Task: estimate the r2SCAN result for barium indium niobate in Fm-3m.
Answer: shear modulus 87 GPa and Young's modulus 221 GPa

Q: What does r2SCAN+U give for ZnMo2F8 in P-1?
A: The shear modulus is 21 GPa and the Young's modulus is 53 GPa.

Task: estimate the r2SCAN result for Sc2Tl2Te3Se in R-3m.
Answer: shear modulus 23 GPa and Young's modulus 58 GPa

Q: What does r2SCAN give for PdIrGe in Pnma?
A: The shear modulus is 47 GPa and the Young's modulus is 129 GPa.

Q: What does r2SCAN+rVV10 give for Y3SbTe2 in Immm?
A: The shear modulus is 34 GPa and the Young's modulus is 87 GPa.

Task: estimate the r2SCAN+rVV10 result for Ag2BaGeTe4 in I222.
Answer: shear modulus 13 GPa and Young's modulus 33 GPa

Task: estimate the r2SCAN+rVV10 result for yttrium tritelluride in Cmcm.
Answer: shear modulus 25 GPa and Young's modulus 63 GPa

Q: What does r2SCAN+rVV10 give for orthorhombic indium monosulfide in Pnnm?
A: The shear modulus is 21.7 GPa and the Young's modulus is 53.8 GPa.

Q: What does r2SCAN+D4 give for Bi3Sb4 in R-3m?
A: The shear modulus is 25 GPa and the Young's modulus is 65 GPa.

Task: estimate the r2SCAN result for SrCaTa3NbSi8O28 in P1.
Answer: shear modulus 52 GPa and Young's modulus 129 GPa

Task: estimate the r2SCAN result for ZrRuPo in F-43m.
Answer: shear modulus 53 GPa and Young's modulus 142 GPa

Q: What does r2SCAN give for IrRu2ReSi6 in Pbcn?
A: The shear modulus is 119 GPa and the Young's modulus is 302 GPa.